formula, system, method, "lowest energy found relative to the nearest pair (charge 0, 4.5 Å apart) [eV]"
hexagonal GaN, In–B defect pair (In_Ga–B_Ga), DFT-r2SCAN, 0.15